Simulation summary

formula	symmetry	system	theory	E_vac − E_CBM [eV]
Ca2ZnO3	No. 71	(100) facet, 9.7 Å film	LDA+U	2.73